Task: estimate the r2SCAN+rVV10 result for alpha-LiMgP.
Answer: hole effective mass (harmonic mean over directions) 0.417 m_e

Q: What does PBEsol give for GeSi11 [Cm]?
A: The hole effective mass (harmonic mean over directions) is 0.204 m_e.

Task: estimate the vdW-DF-cx result for Mg2Cd3Hg3S8 [P222].
Answer: hole effective mass (harmonic mean over directions) 0.311 m_e

Q: What does PBEsol give for KLaHf2O6 [Pmm2] (remark: doubtful)?
A: The hole effective mass (harmonic mean over directions) is 1.910 m_e.

Q: What does PBE give for Zr3N2O3 [Cmcm] (remark: doubtful)?
A: The hole effective mass (harmonic mean over directions) is 0.796 m_e.

Q: What does PBEsol give for Pb6S5Se [P-6m2]?
A: The hole effective mass (harmonic mean over directions) is 0.259 m_e.

Task: estimate the PBEsol result for Sc2GaYN4 [Imm2] (remark: doubtful: the gap is so narrow that the bands may be inverted).
Answer: hole effective mass (harmonic mean over directions) 0.367 m_e

Q: What does PBE+D3(BJ) give for NaHZnSiO4 [P212121] (ε_biax = +1.5% in the (100) plane) (remark: doubtful: the k-points may have missed a band edge, or a crossing of bands)?
A: The hole effective mass (harmonic mean over directions) is 3.821 m_e.

Task: estimate the PBEsol result for antifluorite Li2O (at 1.5 GPa).
Answer: hole effective mass (harmonic mean over directions) 1.298 m_e

Task: estimate the PBEsol result for ScInAl2O6 [R3] (ε_biax = -1% in the (10-10) plane) (remark: doubtful).
Answer: hole effective mass (harmonic mean over directions) 1.984 m_e

Q: What does PBEsol give for LiAlO2 [C2/m] (cell parameters taken from LiCrO2)?
A: The hole effective mass (harmonic mean over directions) is 1.592 m_e.

Q: What does r2SCAN give for Mg2Hg3SeTe4 [Imm2]?
A: The hole effective mass (harmonic mean over directions) is 0.142 m_e.